Computed values

Calculations on neutral V_Al (site 8 of 9) in Pt4NiCuAl9 (space group Cm) (45 atoms/cell) with r2SCAN+rVV10+SOC yield a density of states within about 0.4 eV of the Fermi level of 0.427 states/eV per atom. With r2SCAN+SOC, we obtain for Ta substituting for Nb in Nb2IrRh (space group P4/mmm) (1 in 16) a density of states within about 0.4 eV of the Fermi level of 0.791 states/eV per atom. With OFR2, we obtain for TiHf8 (space group P6/mmm) a density of states within about 0.4 eV of the Fermi level of 0.947 states/eV per atom. Calculations on Ag7In (space group Fm-3m) with r2SCAN yield a density of states within about 0.4 eV of the Fermi level of 0.230 states/eV per atom. Calculations on Au substituting for Pd (site 2 of 3) in Hf4RhPd3 (space group Pm) (1 in 12) with BEEF-vdW yield a density of states within about 0.4 eV of the Fermi level of 0.807 states/eV per atom. Calculations on a neutral Ti vacancy (site 2 of 2) in Ti5TaIr2 (space group P-4m2) (32-atom cell) with PBEsol yield a density of states within about 0.4 eV of the Fermi level of 1.145 states/eV per atom. Calculations on Pd2Se3 (space group R-3c) with LDA yield a density of states within about 0.4 eV of the Fermi level of 0.499 states/eV per atom. Calculations on Ba_Sr in ordered Sr0.5Ca0.5Bi3 (space group P4/mmm) (1 of 4 replaced) with r2SCAN+rVV10 (remark: doubtful) yield a density of states within about 0.4 eV of the Fermi level of 0.525 states/eV per atom. With HSE06, we obtain for Cd_Sb (site 3 of 3) in Mo2Sb3 (space group C2/m) (1 of 18 replaced) (remark: doubtful: the average over energy may be far from the value at the Fermi level itself, and can even change the other way) a density of states within about 0.4 eV of the Fermi level of 0.321 states/eV per atom. With PBEsol, we obtain for C_N (site 2 of 7) in Cr2Ti3Hf2N7 (space group R3m) (with 14.3% carbon) a density of states within about 0.4 eV of the Fermi level of 0.418 states/eV per atom, a spin polarisation near the Fermi level of 14.07 %, a net spin moment of the cell of 4.184 μB and a largest spin moment on one atom of 2.091 μB. Calculations on Ni substituting for Ru in Ca2RuIr3Si4 (space group P-4m2) (1 in 4) with PBEsol yield a density of states within about 0.4 eV of the Fermi level of 0.470 states/eV per atom. With WC, we obtain for Sn_Ga (next to 2 Al and 3 Ga) in LaGa6Al (space group P4/mmm) (1 of 24 replaced) a density of states within about 0.4 eV of the Fermi level of 0.352 states/eV per atom. With HSEsol, we obtain for Zn_Fe (site 2 of 5) in Fe5Co (space group P-3m1) (with 10% zinc) (remark: doubtful: the cells may be in different spin or electronic states, so their differences needn't come from the stated change) a density of states within about 0.4 eV of the Fermi level of 0.527 states/eV per atom. With r2SCAN+rVV10, we obtain for O_N (site 2 of 2) in Hf5N4 (space group R-3m) (1 of 16 replaced) a density of states within about 0.4 eV of the Fermi level of 0.396 states/eV per atom. With HSEsol, we obtain for Cu_Ni in ZrFeNi4 (space group F-43m) (1 of 16 replaced) a density of states within about 0.4 eV of the Fermi level of 0.485 states/eV per atom, a spin polarisation near the Fermi level of -25.89 %, a net spin moment of the cell of 17.94 μB and a largest spin moment on one atom of 3.367 μB. With HSE03, we obtain for Al_Zn in V7Zn (space group R-3m) (1 of 4 replaced) a density of states within about 0.4 eV of the Fermi level of 0.865 states/eV per atom. With HISS, we obtain for Mn substituting for Ru (5-fold site) in LaRu2Sb2 (space group Cmme) (1 in 12) a density of states within about 0.4 eV of the Fermi level of 0.393 states/eV per atom, a spin polarisation near the Fermi level of -3.38 %, a net spin moment of the cell of 4.343 μB and a largest spin moment on one atom of 4.348 μB. Calculations on neutral V_Ir (8-fold site) in Ir2Ni3Cu3Al8 (space group P4mm) (32 atoms/cell) with SCAN+rVV10 yield a density of states within about 0.4 eV of the Fermi level of 0.300 states/eV per atom. Calculations on Au_Cu in cupric oxide (space group P4_2/mmc) (1 of 16 replaced) with LDA yield a density of states within about 0.4 eV of the Fermi level of 0.563 states/eV per atom. Calculations on Mg4Pt2PdZn (space group C2/m) with AM05 yield a density of states within about 0.4 eV of the Fermi level of 0.335 states/eV per atom. Calculations on CrNi7 (space group P-6m2) with HSE06 yield a density of states within about 0.4 eV of the Fermi level of 0.391 states/eV per atom, a spin polarisation near the Fermi level of -16.65 % and a largest spin moment on one atom of 3.200 μB. With HSE06, we obtain for H_N in NaCl-type manganese mononitride (1 of 16 replaced) (remark: not the ground state) a density of states within about 0.4 eV of the Fermi level of 0.198 states/eV per atom, a spin polarisation near the Fermi level of 82.65 %, a net spin moment of the cell of 65.94 μB and a largest spin moment on one atom of 4.137 μB. With r2SCAN, we obtain for Ge_In in Mg2AuIn (space group P4/mmm) (1 of 8 replaced) a density of states within about 0.4 eV of the Fermi level of 0.308 states/eV per atom. With r2SCAN, we obtain for hexagonal Pd2Ge a density of states within about 0.4 eV of the Fermi level of 0.229 states/eV per atom.